DFT results

We ran r2SCAN ΔSCF on r2SCAN+rVV10 geometries on a surface Ti atom (bonded to 5 N, and to Cl of the adsorbate; 0.1 Å below the adsorbate-free surface's top heavy atom; one of 5 alike) beside the adsorbed product of the step SiCl3* → SiCl2* + Cl* (earlier: Si2Cl6 dissociates at its bond to SiCl3; SiCl3 = trichlorosilyl) on bare TiN(100) (coverage 0.86 per nm²) (remark: its lab check passed, but had no case like this; the program warned about the relaxation's electronic state; the product may have lower forms) and found that its core-level Ti 2p3/2 binding-energy shift (relative to the substrate's own line) is 0.16 eV, its initial-state part of the Ti 2p3/2 shift (relative to the substrate's own line) is 0.25 eV and its final-state (screening) part of the Ti 2p3/2 shift (relative to the substrate's own line) is -0.09 eV.

We ran DD-PBE0 on HSE06 geometries on a Co–In defect pair (Co_i–In_Si) in diamond cubic Si (charge 0, spin 1, about C3v symmetry, nucleus: Si with 4 Si at 2.36 to 2.39 Å and 1 Co at 2.73 Å, 2.73 Å from the atom with the most spin, mean of 3 alike) and found that its net spin on the atom (in its Voronoi cell) is -0.005 electrons.